Calculated properties

Zr6Bi2As (space group No. 157), Y replacing Zr (YZr) (11-fold site), 1 out of 18; r2SCAN+SOC; density of states within about 0.4 eV of the Fermi level: 0.721 states/eV per atom
WRu5Si4 (space group No. 123); r2SCAN; lattice constant a: 2.882 Å; lattice constant c: 15.40 Å